crystal	space group	case	theory	formation enthalpy [eV atom⁻¹]
Hf4ZnSn	P4/nmm, tetragonal	2/2 SL	DFT-r2SCAN	-0.20